Crystal & Symmetry & Functional & Shear modulus [GPa] & Young's modulus [GPa] \\
\hline
InGa3S4 & P3m1 & r2SCAN+rVV10 & 21 & 53 \\
ScZrSe$_2$ & P$\bar{6}$m2, hexagonal & DFT-PBEsol & 72 & 177 \\
AgCuZn$_2$Au$_2$Si$_2$Te$_8$ & P$\bar{4}$, tetragonal & DFT (r2SCAN) & 22 & 57 \\